We ran r2SCAN+rVV10 on the 6-cation-layer brookite TiO₂(010) slab in vacuum (top and bottom surfaces each with 2 HF added per 47 Å², Miller indices of the 9.2 × 5.4 × 5.1 Å cell) (remark: not checked against measurements; sensitive to the arrangement of H) and found that its mean bond length of F bound to 1 cation (at the face with the lower vacuum level) is 1.80 Å, its mean Bader charge of F bound to 1 cation (at the face with the lower vacuum level) is -0.66 e, its mean cation–O bond length for 2-coordinate O on the lower-vacuum-level side is 1.81 angstrom, its mean Bader partial charge of O with cation coordination number 2 at the lower-vacuum-level termination is -1.07 e, its mean cation–O bond length for 3-coordinate O on the lower-vacuum-level side is 1.96 angstrom and its mean Bader partial charge of O with cation coordination number 3 at the lower-vacuum-level termination is -1.18 e.